DFT results

Cd5Cu (space group Pmmm)
functional: SCAN+rVV10
remark: doubtful: it includes the strain energy of another functional's geometry
heat of formation: 0.05 eV/atom

Hf3TiP4 (space group P-6m2), P-6m2 order with 50% unlike pairs
functional: PET-OMAD-S (machine-learned potential)
heat of formation: -1.35 eV/atom